crystal	symmetry	method	remark	energy of mixing ΔE_mix (reference states: NbPtAl2 and TaPtAl2, both in space group P4/mmm) [meV per atom]
Ta2NbPt3Al6	#65	DFT-PBEsol	doubtful: the cell and its end members may not have kept one structure	0.598